Simulation summary

gas-phase dissociation GaH3(NH3)⁻ (in loosely held pieces) → GaH2(NH3)⁻ (as loosely held pieces) + H by ωB97M-V//ωB97X-D3(BJ) (remark: not checked against measurements; the ion is at best metastable; a dipole-bound anion wouldn't show in this basis) → dissociation energy at 0 K 2.43 eV
PdAl(201) (space group P2₁3), outer planes as cut: Pd/Al/Al/Al at depths of 0.0/0.2/0.5/0.9 Å by rev-vdW-DF2 (remark: not checked against measurements) → work function 4.28 eV
polar o-phase (Pca21) Hf₀.₅Zr₀.₅O₂ (001) film with 12 layers of metal ions and vacuum on both sides, (1×2) slab polarized along c, alternating planes of hafnium and zirconium, 1 O²⁻ per 53 Å² cell taken from the negative face and placed on the positive face by PBEsol on r2SCAN+rVV10 geometries (remark: not checked against measurements) → surface energy (mean of both faces) 1.83 J/m², energy relative to the bulk monoclinic (P21/c) phase 308.1 meV per cation, energy of the crystal that it was cut from relative to the bulk monoclinic (P21/c) phase 55.8 meV per cation, vacuum level at the polarization's positive face minus that at its negative face -0.24 eV
clean Cu(111), reaction Co(CO)3(NO) → O* + C3CoNO3*, 10 Pa gas pressure, 0.88 nm² cell by transition-state theory on r2SCAN+rVV10 (remark: this method missed its lab check on sticking probabilities; with estimated vibrations) → Arrhenius activation energy of the reaction from the adsorbed state (250 °C) 0.70 eV, log10 of the prefactor of the reaction from the adsorbed state in s⁻¹ (250 °C) 14.0, log10 of the rate constant of the reaction from the adsorbed state in s⁻¹ (250 °C) 7.2, log10 of the reverse rate constant in s⁻¹ (250 °C) -3.0, log10 of the forward rate per site in s⁻¹, ignoring the reverse reaction (250 °C) 3.5